Formula, Case, Method, Remark, "Core-level Cl 2p3/2 binding energy (from the vacuum level of the adsorbate-free surface, calibrated to one measured line) [eV]"
clean monoclinic HfO2(001) slab, "Cl atom (bonded to Ta, and to 2 Hf of the surface) of intact adsorbed TaCl5, adsorbed at a surface density of 0.95 × 10¹⁴ per cm²", r²SCAN ΔSCF on r²SCAN+rVV10 geometries, "its lab check passed, but had no case like this; the surface is metastable, as it has a lower form; at best metastable, as a reacted form is lower", 205.09
pristine (0001) facet of α-phase Al2O3, "Cl atom (in Cl5W; bonded to W, and to Al of the surface; Cl-W 2.53 Å, Cl-surface Al 2.29 Å) of reacted WCl6 (split into Cl5OW (with O from the slab, on Al) and Cl (on Al)), adsorbed at a surface density of 0.73 × 10¹⁴ per cm²", PBEsol ΔSCF on r²SCAN+rVV10 geometries, "its lab check passed, but had no case like this; other products may be lower", 204.78
bare GaN(10-10), "Cl atom (in Cl3Si; bonded to Si; one of 2 alike) of reacted SiCl4 (split into Cl3Si (on Ga and N) and Cl (on Ga)), coverage 1.01 per nm²", r²SCAN ΔSCF on r²SCAN+rVV10 geometries, "its lab check passed, but had no case like this; other products may be lower", 204.97
"Si(100)-2×1 surface saturated with H–Si–Si–OH dimers, all oriented the same way within a row", "Cl atom (bonded to Al; one of 2 alike) of intact adsorbed AlMeCl2, adsorbed at a surface density of 0.85 × 10¹⁴ per cm²", HSE06 ΔSCF on r²SCAN+rVV10 geometries, "its lab check passed, but had no case like this; the surface is metastable, as it has a lower form", 203.26